| compound | system | method | remark | ²⁷Al Fermi contact coupling A_iso [MHz] | axial part b of the aluminum-27 hyperfine interaction (A∥ = A_iso + 2b) [MHz] |
|---|---|---|---|---|---|
| corundum (Al2O3) | pair made of C on the O site and F on the O site, charge +1, spin 1, about C1 symmetry, nucleus: Al with 5 O at 1.82 to 2.09 Å and 1 C at 2.10 Å, 2.1 Å from the atom with the most spin | PBEsol on HSE06 geometries | the ground state is unsure; the isotropic part lacks core polarization | 32.5 | 5.14 |